Calculated properties

Calculations on MgZn2SeTe2 (#44) with DFT-r2SCAN yield an atomic volume of 28.0 A^3/atom.
With DFT-r2SCAN, we obtain for Sr2LaYAg2Se6 (#8) an atomic volume of 27.2 A^3/atom.